Calculated properties

[GLLB-SC] Cd₂Hg₂MgZnTe₆ (space group C2, No. 5): hole effective mass (harmonic mean over directions) = 0.173 m0
[PBE+D3(BJ)] Tl₆Al₅GaS₃Se₉ (space group P31m, No. 157): hole effective mass (harmonic mean over directions) = 0.606 m0, Tl₂Ga₂SSe₃–Tl₂Al₂SSe₃ mixing energy (P3m1 endmembers as reference) = -2.895 meV/atom
[LAK] Ga₂AlAs₂Sb (space group Imm2, No. 44): hole effective mass (harmonic mean over directions) = 0.173 m0
[PBE] Mg₂GeZnO₄ (space group P2/m, No. 10): hole effective mass (harmonic mean over directions) = 1.287 m0
[PBE+D3(BJ)] SnPtS₄ (space group P2/m, No. 10): hole effective mass (harmonic mean over directions) = 0.497 m0, Voigt–Reuss–Hill shear modulus = 30.32 GPa, Hill Young's modulus E_H = 74.39 GPa, ν (Hill average) = 0.227
[rev-vdW-DF2] H5As2PO10 (space group P-1) (remark: doubtful): hole effective mass (harmonic mean over directions) = 4.474 m0
[r2SCAN+D4] InGaAl₂O₆ (space group R3, No. 146) (remark: doubtful): hole effective mass (harmonic mean over directions) = 1.874 m0
[PBE] GaAlPSb (space group R3m, No. 160) (remark: doubtful: the gap is so narrow that the bands may be inverted): hole effective mass (harmonic mean over directions) = 0.132 m0
[r2SCAN+D3(BJ)] BiSbSeTe₂ (space group P2₁/m, No. 11), two-dimensional crystal, 2 layers: hole effective mass (harmonic mean over directions) = 0.424 m0
[SCAN] Al₂Ga₂SbAs₃ (space group Cmm2, No. 35): hole effective mass (harmonic mean over directions) = 0.146 m0, Al₄SbAs₃–Ga₄SbAs₃ mixing energy (P4̄3m endmembers as reference) = 3.772 meV/atom
[revTPSS] ordered AlAs₀.₅Sb₀.₅ (space group R3m, No. 160): hole effective mass (harmonic mean over directions) = 0.229 m0
[PBE] GeHfSn₂Si₂N₈ (space group Pm, No. 6): hole effective mass (harmonic mean over directions) = 1.575 m0, GeSn₃Si₂N₈–GeHf₃Si₂N₈ mixing energy (Pm endmembers as reference) = -10.08 meV/atom